formula, symmetry, system, functional, result
Pt3Rh, #221, -, SevenNet-0 (machine-learned potential), lowest optical phonon at the zone centre (negative if imaginary) 66.84 cm⁻¹
TaN, P-62m, +1.6% biaxial strain in the (0001) plane, DFT (PBEsol), lowest optical phonon at the zone centre (negative if imaginary) 145.1 cm⁻¹
FeMn2Nb3, #123, -, MACE-MPA-0 (machine-learned potential), lowest optical phonon at the zone centre (negative if imaginary) 91.22 cm⁻¹
Hf2ZrAl3, Cmmm, on the lattice of Hf2ZrIn3, hybrid DFT (HSE06), lowest optical phonon at the zone centre (negative if imaginary) 108.4 cm⁻¹
ZnCu2SiS2Te2, #5, -, PET-OMat-S (machine-learned potential), lowest optical phonon at the zone centre (negative if imaginary) 60.98 cm⁻¹
CaF2-type NiSi2, -, -, DFT (PBEsol), lowest optical phonon at the zone centre (negative if imaginary) 310.3 cm⁻¹; electron-phonon coupling constant λ 0.269; electrons' mean free path at 300 K 13.52 nm
stannite SnZnAg2S4, -, +1% (001) biaxial strain, PET-OMAD-S (machine-learned potential), lowest optical phonon at the zone centre (negative if imaginary) 51.44 cm⁻¹
GaAl2N3, P-3m1, +3.6% shear strain between [0001] and [1-100], DFT (r2SCAN), lowest optical phonon at the zone centre (negative if imaginary) 144.0 cm⁻¹; mean lattice thermal conductivity at 300 K 20.83 W/(m K); lattice thermal conductivity across the c axis at 300 K 22.34 W/(m K); lattice thermal conductivity along the c axis at 300 K 17.80 W/(m K); mean lattice thermal conductivity at 300 K with a single isotope of each element 20.97 W/(m K)
Sr3InO, Pm-3m, +2% biaxial strain in the (001) plane, hybrid DFT (HSE06), lowest optical phonon at the zone centre (negative if imaginary) 75.91 cm⁻¹
CuO, #131, -0.8% uniaxial strain parallel to [100], hybrid DFT (HSE06), lowest optical phonon at the zone centre (negative if imaginary) 173.7 cm⁻¹
Ga2SrB2N, #139, 5 GPa, DFT (PBEsol), lowest optical phonon at the zone centre (negative if imaginary) 116.7 cm⁻¹
LuLaS2, #166, -, SevenNet-l3i5 (machine-learned potential), lowest optical phonon at the zone centre (negative if imaginary) 86.41 cm⁻¹